DFT results

Task: estimate the r2SCAN+rVV10 result for the band of the O-H stretch of OH bonded to Al (7 modes per cell) on (0001)-oriented α-Al2O3 with a hydroxylated surface (5.1 terminal and 5.1 bridging OH sites/nm²) (lateral cell size 1.4 nm²).
Answer: average bond length for the stretching mode 0.957 Å and Cartesian interatomic force constant along the bond 51.9 eV/Å²